Calculated properties

With harmonic transition-state theory on RPBE//rev-vdW-DF2, we obtain for *IrH(PF<sub>3</sub>)<sub>4</sub> → *Ir(PF<sub>3</sub>)<sub>4</sub> + *H on NH*-precovered Ir(111), 5.6 NH* nm⁻² (surface cell area 1.61 nm²) (remark: the layer has a lower arrangement that the search missed; the search may have missed a lower arrangement of the layer; may be too fast, as any rise to the separated fragments isn't counted) a log10 of the reactive sticking probability at 300 °C, assuming no blocking by the layer of -14.9. Calculations on the reaction AlH3(N(CH3)3)* → AlH2(N(CH3)3)* + H* on Mo(110) precovered with 3.6 N(CH3)2 per nm² (1.12 nm² cell) with harmonic transition-state theory on r2SCAN+rVV10//rev-vdW-DF2 (remark: the same calculation in rev-vdW-DF2 missed its lab check on clean surfaces' barriers; the layer rearranges into a higher form than its reference, and a lower one may exist; may be too fast, as any rise to the separated fragments isn't counted) yield a log10 of the reactive sticking probability at 300 °C, assuming no blocking by the layer of 0.0. With harmonic transition-state theory on optB88-vdW//rev-vdW-DF2, we obtain for the reaction Ru(PhEt)(chd)* → Ru(chd)* + PhEt* on Ru(0001) precovered with 7.5 CO per nm² (1.59 nm² cell, PhEt: ethylbenzene, chd: 1,3-cyclohexadiene) (remark: the same calculation in rev-vdW-DF2 missed its lab check on clean surfaces' barriers; any barrier to entering the layer is left out; DFT didn't follow the whole path; the saddle is mainly another motion than the bond's breaking; may be too fast, as any rise to the separated fragments isn't counted) a log10 of the reactive sticking probability at 300 °C, assuming no blocking by the layer of -1.3. With harmonic transition-state theory on rev-vdW-DF2, we obtain for the loss of one H atom from adsorbed CH<sub>3</sub>CH<sub>2</sub>I to the Rh(111) surface, leaving CH<sub>3</sub>CHI* and H*, at a fluorine precoverage of 9.9 atoms per nm² (surface cell area 1.01 nm²) (remark: this method missed its lab check on clean surfaces' barriers; any barrier to entering the layer is left out) a log10 of the reactive sticking probability at 300 °C, assuming no blocking by the layer of 0.0.